First-principles data

r2SCAN+rVV10 predicts that the Mo(110)/w-Al<sub>0.67</sub>Sc<sub>0.33</sub>N(0001)/Mo(110) capacitor in short circuit (8 cation planes thick, ordered alloy with zigzag chains of the rarer cation, bcc Mo strained to fit the film, abrupt single-domain model, with 1 N added for each outermost cation at its top interface, polarized away from the top interface, planes counted from the interface that the polarization points away from) (remark: not checked against measurements; an electrode reconstructed) has an out-of-plane polar cation–anion displacement in cation layer 7 of 0.47 Å and an out-of-plane polar cation–anion displacement in cation layer 8 of 0.51 Å.
r2SCAN+rVV10 gives a shorted capacitor of wurtzite Al0.75Sc0.25N (0001) between Cu(111) electrodes (8 cation planes thick, ordered alloy with zigzag chains of the rarer cation, fcc Cu strained to fit the film, abrupt single-domain model, planes counted from the interface that the polarization points away from) (remark: not checked against measurements) an out-of-plane polar cation–anion displacement in cation layer 7 of 0.55 Å and an out-of-plane polar cation–anion displacement in cation layer 8 of 0.60 Å.
r2SCAN+rVV10 gives a shorted capacitor of polar (Pca21) Hf0.5Zr0.5O2 (111) between Ru(0001) electrodes (8 cation planes thick, ordered alloy, hcp Ru strained to fit the film, abrupt single-domain model, polarization counted from cubic fluorite, planes counted from the interface that the polarization points away from) (remark: not checked against measurements) an out-of-plane polar cation–anion displacement in cation layer 7 of 0.18 Å and an out-of-plane polar cation–anion displacement in cation layer 8 of 0.22 Å.
r2SCAN+rVV10 predicts that a short-circuited SrRuO<sub>3</sub>/PbTiO<sub>3</sub>/SrRuO<sub>3</sub> (001) capacitor with a tetragonal P4mm film and SrO-terminated electrodes (17 cation planes thick, ending in TiO2, cubic perovskite SrRuO3 strained to fit the film, abrupt single-domain model, with Hf in place of all the outermost cations at its top interface, polarized toward the top interface, planes counted from the interface that the polarization points away from) (remark: not checked against measurements) has an out-of-plane polar cation–anion displacement in cation layer 7 of 0.22 Å, an out-of-plane polar cation–anion displacement in cation layer 8 of 0.26 Å, an out-of-plane polar cation–anion displacement in cation layer 9 of 0.22 Å, an out-of-plane polar cation–anion displacement in cation layer 10 of 0.26 Å, an out-of-plane polar cation–anion displacement in cation layer 11 of 0.22 Å and an out-of-plane polar cation–anion displacement in cation layer 12 of 0.26 Å.
r2SCAN+rVV10 predicts that the short-circuited Ag/PbTiO<sub>3</sub>/Ag heterostructure (tetragonal P4mm film, all layers (001)-oriented) (17 cation planes thick, ending in TiO2, fcc Ag strained to fit the film, abrupt single-domain model, planes counted from the interface that the polarization points away from) (remark: not checked against measurements; the electrode is strained by up to 5.0%) has an out-of-plane polar cation–anion displacement in cation layer 7 of 0.23 Å, an out-of-plane polar cation–anion displacement in cation layer 8 of 0.28 Å, an out-of-plane polar cation–anion displacement in cation layer 9 of 0.23 Å, an out-of-plane polar cation–anion displacement in cation layer 10 of 0.28 Å, an out-of-plane polar cation–anion displacement in cation layer 11 of 0.22 Å and an out-of-plane polar cation–anion displacement in cation layer 12 of 0.27 Å.
r2SCAN+rVV10 gives an orthorhombic (Pca2_1) Hf<sub>0.5</sub>Zr<sub>0.5</sub>O<sub>2</sub>(001) ferroelectric capacitor with W(110) electrodes at zero bias (8 cation planes thick, ordered alloy, bcc W strained to fit the film, abrupt single-domain model, polarization counted from cubic fluorite, with Ta in place of all the outermost cations and 1/2 O added for each outermost cation at its top interface, polarized away from the top interface, planes counted from the interface that the polarization points away from) (remark: not checked against measurements) an out-of-plane polar cation–anion displacement in cation layer 7 of 0.30 Å.
r2SCAN+rVV10 predicts that the short-circuited Al/KNbO<sub>3</sub>/Al heterostructure (tetragonal P4mm film, all layers (001)-oriented) (17 cation planes thick, ending in NbO2, fcc Al strained to fit the film, abrupt single-domain model, planes counted from the interface that the polarization points away from) (remark: not checked against measurements) has an out-of-plane polar cation–anion displacement in cation layer 7 of 0.16 Å, an out-of-plane polar cation–anion displacement in cation layer 8 of 0.10 Å, an out-of-plane polar cation–anion displacement in cation layer 9 of 0.15 Å, an out-of-plane polar cation–anion displacement in cation layer 10 of 0.10 Å, an out-of-plane polar cation–anion displacement in cation layer 11 of 0.14 Å and an out-of-plane polar cation–anion displacement in cation layer 12 of 0.08 Å.
r2SCAN+rVV10 gives a shorted capacitor of wurtzite Al0.67Sc0.33N (0001) between Cu(111) electrodes (8 cation planes thick, ordered alloy with zigzag chains of the rarer cation, fcc Cu strained to fit the film, abrupt single-domain model, planes counted from the interface that the polarization points away from) (remark: not checked against measurements) an out-of-plane polar cation–anion displacement in cation layer 7 of 0.49 Å and an out-of-plane polar cation–anion displacement in cation layer 8 of 0.54 Å.
r2SCAN+rVV10 predicts that a shorted TiC/BaTiO<sub>3</sub>/TiC ferroelectric capacitor (tetragonal P4mm film, all layers (001)-oriented) (17 cation planes thick, ending in BaO, rock-salt TiC strained to fit the film, abrupt single-domain model, planes counted from the interface that the polarization points away from) (remark: not checked against measurements; the electrode is strained by up to 8.2%) has an out-of-plane polar cation–anion displacement in cation layer 7 of 0.13 Å, an out-of-plane polar cation–anion displacement in cation layer 8 of 0.15 Å, an out-of-plane polar cation–anion displacement in cation layer 9 of 0.13 Å, an out-of-plane polar cation–anion displacement in cation layer 10 of 0.15 Å, an out-of-plane polar cation–anion displacement in cation layer 11 of 0.13 Å and an out-of-plane polar cation–anion displacement in cation layer 12 of 0.15 Å.
r2SCAN+rVV10 gives the short-circuited Al/PbZr<sub>0.5</sub>Ti<sub>0.5</sub>O<sub>3</sub>/Al heterostructure (tetragonal P4mm film, all layers (001)-oriented) (17 cation planes thick, ending in PbO, ordered alloy, fcc Al strained to fit the film, abrupt single-domain model, planes counted from the interface that the polarization points away from) (remark: not checked against measurements; an electrode reconstructed) an out-of-plane polar cation–anion displacement in cation layer 7 of 0.45 Å, an out-of-plane polar cation–anion displacement in cation layer 8 of 0.34 Å, an out-of-plane polar cation–anion displacement in cation layer 9 of 0.45 Å, an out-of-plane polar cation–anion displacement in cation layer 10 of 0.34 Å, an out-of-plane polar cation–anion displacement in cation layer 11 of 0.45 Å and an out-of-plane polar cation–anion displacement in cation layer 12 of 0.34 Å.
r2SCAN+rVV10 predicts that (0001)-oriented wurtzite AlN between short-circuited (110)-oriented NiAl electrodes (8-cation-layer film, NiAl (CsCl structure) strained to the film lattice, abrupt monodomain model, polarization pointing from the first layer to the last) (remark: not checked against measurements; the electrode is strained by up to 6.0%) has an out-of-plane polar cation–anion displacement in cation layer 7 of 0.60 Å and an out-of-plane polar cation–anion displacement in cation layer 8 of 0.63 Å.
r2SCAN+rVV10 gives the short-circuited Al/PbTiO<sub>3</sub>/Al heterostructure (tetragonal P4mm film, all layers (001)-oriented) (17 cation planes thick, ending in TiO2, fcc Al strained to fit the film, abrupt single-domain model, planes counted from the interface that the polarization points away from) (remark: not checked against measurements) an out-of-plane polar cation–anion displacement in cation layer 7 of 0.32 Å, an out-of-plane polar cation–anion displacement in cation layer 8 of 0.43 Å, an out-of-plane polar cation–anion displacement in cation layer 9 of 0.32 Å, an out-of-plane polar cation–anion displacement in cation layer 10 of 0.41 Å, an out-of-plane polar cation–anion displacement in cation layer 11 of 0.31 Å and an out-of-plane polar cation–anion displacement in cation layer 12 of 0.39 Å.
r2SCAN+rVV10 predicts that a shorted capacitor of polar (Pca21) Hf0.5Zr0.5O2 (001) between Ti-ended TiN(111) electrodes (8 cation planes thick, ordered alloy, rock-salt TiN strained to fit the film, abrupt single-domain model, polarization counted from cubic fluorite, with 1/2 O added for each outermost cation at its top interface, polarized away from the top interface, planes counted from the interface that the polarization points away from) (remark: not checked against measurements; the film became distorted at an interface) has an out-of-plane polar cation–anion displacement in cation layer 7 of 0.18 Å.
r2SCAN+rVV10 gives a short-circuited capacitor of tetragonal P4mm BaTiO<sub>3</sub>(001) with Ru-terminated RuAl(001) electrodes (16 cation planes thick, ending in TiO2 below and BaO above, CsCl-type RuAl strained to fit the film, abrupt single-domain model, polarized toward the top interface, planes counted from the interface that the polarization points away from) (remark: not checked against measurements; the electrode is strained by up to 5.9%) an out-of-plane polar cation–anion displacement in cation layer 7 of 0.09 Å, an out-of-plane polar cation–anion displacement in cation layer 8 of 0.07 Å, an out-of-plane polar cation–anion displacement in cation layer 9 of 0.09 Å, an out-of-plane polar cation–anion displacement in cation layer 10 of 0.07 Å, an out-of-plane polar cation–anion displacement in cation layer 11 of 0.09 Å and an out-of-plane polar cation–anion displacement in cation layer 12 of 0.07 Å.
r2SCAN+rVV10 predicts that a shorted parallel-plate capacitor made of (0001)-oriented WZ Al<sub>0.67</sub>Sc<sub>0.33</sub>N and (111)-oriented, titanium-terminated TiN electrodes (TiN in the rock-salt structure constrained to the film's in-plane cell, ordered alloy 12 cationic layers thick with minority cations along zigzag chains, one domain, sharp interfaces, polarization directed away from the electrode next to the first layer) (remark: not checked against measurements; the electrode is strained by up to 5.6%) has an out-of-plane polar cation–anion displacement in cation layer 7 of 0.53 Å, an out-of-plane polar cation–anion displacement in cation layer 8 of 0.53 Å, an out-of-plane polar cation–anion displacement in cation layer 9 of 0.53 Å, an out-of-plane polar cation–anion displacement in cation layer 10 of 0.53 Å, an out-of-plane polar cation–anion displacement in cation layer 11 of 0.52 Å and an out-of-plane polar cation–anion displacement in cation layer 12 of 0.55 Å.
r2SCAN+rVV10 predicts that a shorted capacitor of wurtzite AlN (0001) between Si-ended NiSi2(111) electrodes (8 cation planes thick, fluorite-type NiSi2 strained to fit the film, abrupt single-domain model, planes counted from the interface that the polarization points away from) (remark: not checked against measurements; the electrode is strained by up to 5.8%; an electrode reconstructed) has an out-of-plane polar cation–anion displacement in cation layer 7 of 0.60 Å and an out-of-plane polar cation–anion displacement in cation layer 8 of 0.62 Å.
r2SCAN+rVV10 predicts that the Pt(001)/w-Al<sub>0.67</sub>Sc<sub>0.33</sub>N(0001)/Pt(001) capacitor in short circuit (thickness 8 cation layers, zigzag-chain ordering of the minority cation, fcc-Pt strained to the film's in-plane lattice, single domain, abrupt interfaces, P pointing from the first layer to the last) (remark: not checked against measurements; the electrode is strained by up to 5.8%) has an out-of-plane polar cation–anion displacement in cation layer 7 of 0.51 Å and an out-of-plane polar cation–anion displacement in cation layer 8 of 0.58 Å.
r2SCAN+rVV10 gives a short-circuited SrVO<sub>3</sub>(001)/wurtzite AlN(0001)/SrVO<sub>3</sub>(001) capacitor with SrO-terminated electrodes (8 cation planes thick, cubic perovskite SrVO3 strained to fit the film, single domain, planes counted from the interface that the polarization points away from) (remark: not checked against measurements; an electrode reconstructed; an interface reacted) an out-of-plane polar cation–anion displacement in cation layer 7 of 0.51 Å and an out-of-plane polar cation–anion displacement in cation layer 8 of 0.44 Å.
r2SCAN+rVV10 gives the short-circuited Pt/PbTiO<sub>3</sub>/Pt heterostructure (tetragonal P4mm film, all layers (001)-oriented) (17 cation planes thick, ending in PbO, fcc Pt strained to fit the film, abrupt single-domain model, planes counted from the interface that the polarization points away from) (remark: not checked against measurements) an out-of-plane polar cation–anion displacement in cation layer 7 of 0.46 Å, an out-of-plane polar cation–anion displacement in cation layer 8 of 0.33 Å, an out-of-plane polar cation–anion displacement in cation layer 9 of 0.45 Å, an out-of-plane polar cation–anion displacement in cation layer 10 of 0.33 Å, an out-of-plane polar cation–anion displacement in cation layer 11 of 0.45 Å and an out-of-plane polar cation–anion displacement in cation layer 12 of 0.33 Å.
r2SCAN+rVV10 predicts that a shorted parallel-plate capacitor made of (0001)-oriented WZ AlN and (001)-oriented, silicon-terminated CoSi<sub>2</sub> electrodes (8 cation planes thick, fluorite-type CoSi2 strained to fit the film, abrupt single-domain model, planes counted from the interface that the polarization points away from) (remark: not checked against measurements; an electrode reconstructed) has an out-of-plane polar cation–anion displacement in cation layer 7 of 0.61 Å and an out-of-plane polar cation–anion displacement in cation layer 8 of 0.62 Å.
r2SCAN+rVV10 gives a shorted TiN/PbTiO<sub>3</sub>/TiN ferroelectric capacitor (tetragonal P4mm film, all layers (001)-oriented) (16 cation planes thick, ending in TiO2 below and PbO above, rock-salt TiN strained to fit the film, abrupt single-domain model, polarized toward the top interface, planes counted from the interface that the polarization points away from) (remark: not checked against measurements; the electrode is strained by up to 8.1%) an out-of-plane polar cation–anion displacement in cation layer 7 of 0.34 Å, an out-of-plane polar cation–anion displacement in cation layer 8 of 0.45 Å, an out-of-plane polar cation–anion displacement in cation layer 9 of 0.33 Å, an out-of-plane polar cation–anion displacement in cation layer 10 of 0.43 Å, an out-of-plane polar cation–anion displacement in cation layer 11 of 0.31 Å and an out-of-plane polar cation–anion displacement in cation layer 12 of 0.40 Å.
r2SCAN+rVV10 gives the short-circuited Al/BaTiO<sub>3</sub>/Al heterostructure (tetragonal P4mm film, all layers (001)-oriented) (17 cation planes thick, ending in TiO2, fcc Al strained to fit the film, abrupt single-domain model, planes counted from the interface that the polarization points away from) (remark: not checked against measurements) an out-of-plane polar cation–anion displacement in cation layer 7 of 0.14 Å, an out-of-plane polar cation–anion displacement in cation layer 8 of 0.11 Å, an out-of-plane polar cation–anion displacement in cation layer 9 of 0.13 Å, an out-of-plane polar cation–anion displacement in cation layer 10 of 0.10 Å, an out-of-plane polar cation–anion displacement in cation layer 11 of 0.11 Å and an out-of-plane polar cation–anion displacement in cation layer 12 of 0.08 Å.
r2SCAN+rVV10 predicts that a shorted parallel-plate capacitor made of (0001)-oriented WZ Al<sub>0.67</sub>Sc<sub>0.33</sub>N and (111)-oriented, silicon-terminated CoSi<sub>2</sub> electrodes (8 cation planes thick, ordered alloy with zigzag chains of the rarer cation, fluorite-type CoSi2 strained to fit the film, abrupt single-domain model, planes counted from the interface that the polarization points away from) (remark: not checked against measurements; an electrode reconstructed) has an out-of-plane polar cation–anion displacement in cation layer 7 of 0.50 Å and an out-of-plane polar cation–anion displacement in cation layer 8 of 0.55 Å.
r2SCAN+rVV10 gives a shorted capacitor of tetragonal (P4mm) PbTiO3 (001) between V(001) electrodes (16 cation planes thick, ending in TiO2 below and PbO above, bcc V strained to fit the film, abrupt single-domain model, polarized toward the top interface, planes counted from the interface that the polarization points away from) (remark: not checked against measurements; the electrode is strained by up to 7.9%) an out-of-plane polar cation–anion displacement in cation layer 7 of 0.36 Å, an out-of-plane polar cation–anion displacement in cation layer 8 of 0.51 Å, an out-of-plane polar cation–anion displacement in cation layer 9 of 0.36 Å, an out-of-plane polar cation–anion displacement in cation layer 10 of 0.51 Å, an out-of-plane polar cation–anion displacement in cation layer 11 of 0.36 Å and an out-of-plane polar cation–anion displacement in cation layer 12 of 0.50 Å.